{"formula": "4H-SiC", "sg": "P63mc", "case": "Cu on Si's site, 4H polytype, charge -1, spin 1, on the hexagonal site of Si, about C3v symmetry, nucleus: Cu with 4 C at 2.00 to 2.03 Å, part of the defect and with the most spin", "xc": "HSE06", "remark": "not fully relaxed", "spin-up minus spin-down electron count in the atom's Voronoi cell [electrons]": 0.594, "s-orbital spin population in the atom's PAW sphere [electrons]": -0.006, "net p-electron spin within the atom's projector augmented-wave sphere [electrons]": 0.060, "integrated d spin density inside the atomic PAW sphere [electrons]": 0.461}